## disordered RuO2 layer on Ru(0001), with 3.8 OH per nm² (a model of ruthenium's native oxide), reaction [C4H9S]* + Ru(tmm)(CO)3 → [C4H9S]Ru(tmm)(CO)2* + CO (Ru(tmm)(CO)3 = tricarbonyl(trimethylenemethane)ruthenium) at a full inhibitor layer of butanethiol (bound by BuSH + OH* → C4H9S* + H2O; 3.8 per nm²), less one molecule per cell,, 1.57 nm² cell
r2SCAN+rVV10 results
remark: not checked against measurements; an unconfirmed saddle; one patch of a glass that a learned potential made; the reference layer relaxed to a lower form
energy barrier with respect to the adsorbed state: 2.04 eV

## clean Mo(110) surface, reaction toluidine → C7H8N* + H* (by C-H scission; toluidine = p-toluidine), 1.12 nm² cell
optB88-vdW//r2SCAN+rVV10 results
remark: r2SCAN+rVV10 missed its lab check on barriers
energy barrier with respect to the adsorbed state: 0.59 eV
ΔE‡ relative to the separated reactants: -2.43 eV

## clean Si(001)-(2×1) with one Ga atom in the nearest equivalent top-layer site not bonded to the reaction site, reaction Si2H6(g) → Si2H5* + H* (dissociative adsorption) at the two atoms of one dimer (bare Si and bare Si), 2.36 nm² cell
r2SCAN+rVV10 results
remark: this method missed its lab check on barriers
activation energy with respect to the adsorbed reactant: 0.17 eV
ΔE$_{TS}$ with reactants at infinite separation as reference: -0.41 eV
reverse activation barrier E$_a$(rev): 2.17 eV
overall activation energy, largest rise from any state to a later one: 0.17 eV

## beta-Si$_3$N$_4$ (0001) surface bearing 6.0 NH$_2$ and 6.0 NH per nm², etch step (*N)2(*NH)Si(NH2) + H2O(g) → (*N)(*NH)Si(NH2)(OH) + *NH (H2O breaking the Si-N back bond (to *N)), 1.50 nm² cell
ωB97M-V//r2SCAN+rVV10 results
remark: r2SCAN+rVV10 missed its lab check on barriers; the saddle may be that of another motion
reaction barrier with respect to the adsorbed reactant: 2.35 eV
saddle-point energy relative to the separated reactants: 1.91 eV
barrier height for the reverse reaction: 0.94 eV

## (001) surface of SnF$_4$, ligand transfer F* + SiCl4 → Cl* + SiFCl3, which hands Cl to a top Sn atom (originally bonded to 6 F), 1.65 nm² cell
rev-vdW-DF2//r2SCAN+rVV10 results
remark: r2SCAN+rVV10 missed its lab check on barriers
reaction barrier with respect to the adsorbed reactant: 0.96 eV
saddle-point energy relative to the separated reactants: 0.72 eV
reverse reaction barrier with the products still adsorbed: 1.83 eV
maximum energy climb along the path through desorption, from any state to a later one: 0.96 eV

## amorphous HfO$_2$ with 6.7 OH/nm², reaction O-H* + Ru(EtCp)2 → O-Ru(EtCp)* + EtCpH (Ru(EtCp)2 = bis(ethylcyclopentadienyl)ruthenium) at a full inhibitor layer of acetylacetone (enol) (bound by Hacac + OH* → C5H7O2* + H2O; 3.3 per nm²), 1.19 nm² cell
optB88-vdW//r2SCAN+rVV10 results
remark: not checked against measurements; a higher saddle may lie on the way; a surface atom is drawn up, over an unknown barrier; an unconfirmed saddle; crowded by its periodic images; one patch of a glass that a learned potential made
energy barrier with respect to the adsorbed state: 4.03 eV

## (0001)-oriented α-Al$_2$O$_3$ with a hydroxylated surface, 15.3 bridge-bonded OH per nm², reaction O-H* + O-Hf(NEtMe)3* → (O)2Hf(NEtMe)2* + HNEtMe (later ligand exchange; following O-H* + Hf(NEtMe)4 → O-Hf(NEtMe)3* + HNEtMe; the grafted Hf is bonded to one O and two OH of the surface), 1.37 nm² cell
rev-vdW-DF2//r2SCAN+rVV10 results
remark: r2SCAN+rVV10 missed its lab check on barriers
activation barrier: -0.02 eV
reverse activation barrier measured from the adsorbed final state: 0.29 eV
overall barrier height, largest energy difference between any state and a later, higher one, counting desorption: 0.92 eV

## amorphous Si$_2$N$_2$O (1.7 NH$_2$/nm², 3.4 OH/nm², 3.4 NH/nm²), reaction N-H* + MoCl5 → N-MoCl4* + HCl, 1.18 nm² cell
r2SCAN+rVV10 results
remark: this method missed its lab check on barriers; includes a surface proton's move; its edge-sharing tetrahedra may be unusually reactive; one patch of a glass that a learned potential made; the slab has a lower form
energy barrier with respect to the adsorbed state: 0.91 eV